Simulation summary

Sn2CSiO8 (C2, No. 5), +3% (100) biaxial strain by PBE (remark: doubtful) → hole eff. mass (directional harmonic avg.) 6.685 m0
TiTa2C3 (P-3m1) by PBE → average volume per atom 11 Å³/atom
Li7AgO4 (Cm, No. 8) by HSEsol → theoretical electronic band gap 3.6 eV
ordered Sn0.5Ge0.5Se, freestanding sheet, under an in-plane biaxial strain of +2% by revTPSS (remark: doubtful) → EA 3.6 eV
Zn2CdS3 (P3m1, No. 156), +2.4% (0001) biaxial strain by PBE → unit-cell edge length a 4.047 angstrom, c 9.635 angstrom, D_calc 4.124 g cm⁻³, mean nearest-neighbour (NN) spacing 2.397 angstrom, smallest first-neighbour distance of sulfur 2.349 angstrom, distance from S to its farthest first-shell neighbor 2.561 angstrom
Ga2Ir3Eu (P6/mmm, No. 191) by PBE+U → unit-cell edge length a 5.611 angstrom, c 3.965 angstrom
GeSiN2O (Cm, No. 8), -2.25% (001) biaxial strain by PBE → ⟨σ∥⟩ (tension positive) -6.202 GPa
NbTa2HfC4 (Cm, No. 8), -0.75% (001) biaxial strain by LDA → average volume per atom 11 Å³/atom